DFT results

Formula  Space group  Case  Functional  Remark  Result
trigonal ordered Sn0.5Ge0.5Pb5  P3m1  -  DFT-r2SCAN  -  calculated band gap 0.00 eV
monoclinic Y2Au6Al  C2/m  -  DFT-r2SCAN  -  mean distance from the Au site to its first shell of neighbours 3.016 Å
monoclinic C2H4O2SSe  Pc  at 6 GPa  rVV10  -  hole mass (harmonic mean over directions) 1.145 m_e
Sc3InGa2Al4As10  C2  -  PET-MAD-S 1.6 (machine-learned potential)  -  volume 25.0 Å³/atom
cubic SnSiC4As8  P-43m  -  DFT-r2SCAN  -  formation energy 1.64 eV/atom
Zr2CoGe2  C2/m  at 20 GPa  OFR2  -  density of states within about 0.2 eV of the Fermi level 0.533 states/eV per atom
Ba2TiGeO6  P4/mmm  -  DFT-HSE06  -  formation energy -2.75 eV/atom
trigonal Fe8MnNi  P3m1  -  DFT-PBEsol  -  formation energy -0.01 eV/atom
PbMgS2  P3m1  at 8 GPa  DFT-r2SCAN  -  lattice constant a 3.842 Å; lattice constant c 7.603 Å; density 5.051 g/cm³; mean distance to the nearest neighbour 2.440 Å; shortest distance from Pb to its first shell of neighbours 2.676 Å; longest distance from Pb to its first shell of neighbours 2.676 Å
Ti2Mo5  C2/m  -  DFT-r2SCAN  -  volume 15.7 Å³/atom
ZnGaSiN3  Cc  -  MS2  doubtful: it includes the strain energy of another functional's geometry  formation energy -0.63 eV/atom
monoclinic C8H4Br2O2  C2/c  -  rVV10  -  calculated smallest direct gap 3.250 eV